DFT results

YScHf2Ag2 (space group P-1) by r2SCAN -> formation energy per atom -0.11 eV per atom
CuAg (space group P3̄m1, No. 164) by PET-OMat-S (machine-learned potential) -> formation energy per atom 0.10 eV per atom